Computed values

Formula, Symmetry, System, Functional, Remark, Result
RuFe2Ni, P4/mmm, -, PET-OMat-S (machine-learned potential), -, C44 90.09 GPa
Cu2ZnSnSe4, I-42m, "Br substituting for Se, 1 in 16", MACE-MPA-0 (machine-learned potential), -, ΔE_sub 0.10 eV
PtPdSi, I4̄m2, -, MACE-MPA-0 (machine-learned potential), doubtful, compression modulus 165 GPa
Na₃SbO₃, I4̄3m, -, DFT-PBE, -, calculated maximum gap around the Fermi energy 3.098 eV; calculated HOMO-LUMO energy gap ΔE_HL 3.098 eV
nickel monosilicide, Pmmn, "Al_Si center, substitution level 1/16", DFT-r2SCAN, -, density of states N(E) averaged over approximately E_F ± 0.4 eV 0.232 states/eV per atom
KNaI₂ (112̄0), R3̄m, 9.4 Å thin film, DFT (LDA), -, E_vac − E_VBM 5.39 eV
Bi₂Sb₂Se₃Te₃, Pm, "two-dimensional (2D) nanosheet, layer number N = 1", PBE+D3(BJ), doubtful, EA 4.71 eV
PbGeSi₁₄, P4̄2m, "In_Si center (site 5 of 5), substitution level 1/28", DFT-PBE, -, ΔE_sub 0.70 eV